When [RuF3(OH)(H2O)2]− in water (octahedral structure, 2S + 1 = 2) is calculated with B3LYP-D4/C-PCM with 12 explicit outer waters, the average Ru–F bond length is 2.024 Å, the mean Ru–O(hydroxido) bond length is 1.975 Å, the average ruthenium–water bond length is 2.115 Å, the number of H-bonds donated to outer-shell waters is 5 and the number of hydrogen bonds accepted from outer-sphere water molecules is 8.
We ran B3LYP-D4/C-PCM with 12 explicit outer waters on the aqueous species RuF6³⁻ (octahedral structure, 2S + 1 = 2) and found that its average Ru–F bond length is 2.022 Å, its number of H-bonds donated to outer-shell waters is 0.00 and its number of hydrogen bonds accepted from outer-sphere water molecules is 12.
We ran B3LYP-D4/C-PCM with 12 explicit outer waters on aqueous [RuF(OH)3(H2O)2] (octahedral, triplet) and found that its average Ru–F bond length is 1.968 Å, its mean Ru–O(hydroxido) bond length is 1.934 Å, its average ruthenium–water bond length is 2.106 Å, its number of H-bonds donated to outer-shell waters is 5 and its number of hydrogen bonds accepted from outer-sphere water molecules is 5.
We ran B3LYP-D4/C-PCM with 12 explicit outer waters on [RuF(OH)3(H2O)2]− in water (octahedral structure, 2S + 1 = 2) and found that its average Ru–F bond length is 2.078 Å, its mean Ru–O(hydroxido) bond length is 2.015 Å, its average ruthenium–water bond length is 2.143 Å, its number of H-bonds donated to outer-shell waters is 6 and its number of hydrogen bonds accepted from outer-sphere water molecules is 9.
When aqueous [RuO2F2(H2O)2] (octahedral, triplet) is calculated with B3LYP-D4/C-PCM with 12 explicit outer waters, the average Ru–F bond length is 1.970 Å, the average Ru–O(oxo) bond length is 1.708 Å, the average ruthenium–water bond length is 2.127 Å, the number of H-bonds donated to outer-shell waters is 4 and the number of hydrogen bonds accepted from outer-sphere water molecules is 2.